First-principles data

[rev-vdW-DF2] MoSeTe [P6_3mc, #186], 2D form, N = 2 layers: cleaving energy = 0.41 J/m2
[r2SCAN+rVV10] rucklidgeite (PbBi2Te4), 2D form, 1-layer: cleaving energy = 0.30 J/m2
[LDA] MoSeS [C2/m], sheet, 2 layers: cleaving energy = 0.30 J/m2
[vdW-DF-cx] ZnCl2 [P42/nmc], sheet, 1 layer: cleaving energy = 0.26 J/m2
[PET-OMat-S+D3(BJ) (machine-learned potential)] Sb4SeTe5 [C2/m], sheet, 1 layer: cleaving energy = 0.39 J/m2
[PBEsol+D3] InGaSe2 [Cm, #8], 2D form, 1-layer: cleaving energy = 0.58 J/m2
[SevenNet-l3i5+D3(BJ) (machine-learned potential)] thallium(I) oxide [R-3m, #166], 2D form, 1-layer: cleaving energy = 0.40 J/m2
[PBE+D3(BJ)] 3R-molybdenum disulfide, 2D form, N = 5 layers: cleaving energy = 0.56 J/m2
[PBEsol+D3] MgSn3O4 [I4mm, #107], 2D form, 1-layer: cleaving energy = 0.66 J/m2
[MACE-MPA-0+D3(BJ) (machine-learned potential)] LaYGeI2 [R3m, #160], 2D form, 1-layer: cleaving energy = 0.31 J/m2
[optB88-vdW] 1T-TaS2 [P-3m1], sheet, 1 layer: cleaving energy = 0.54 J/m2
[LDA] PbSb2Te4 [R-3m, #166], 2D form, 1-layer: cleaving energy = 0.30 J/m2
[MACE-MPA-0+D3(BJ) (machine-learned potential)] BiSbI6 [P312, #149], 2D form, N = 2 layers: cleaving energy = 0.19 J/m2
[MACE-MPA-0+D3(BJ) (machine-learned potential)] antimony trisulfide [Pnma, #62], 2D form, 1-layer: cleaving energy = 0.55 J/m2
[PET-MAD-S 1.6+D3(BJ) (machine-learned potential)] In5GaSe6 [Cm, #8], 2D form, 1-layer: cleaving energy = 0.30 J/m2
[MACE-MPA-0+D3(BJ) (machine-learned potential)] WSSe [R3m, #160], 2D form, N = 2 layers: cleaving energy = 0.54 J/m2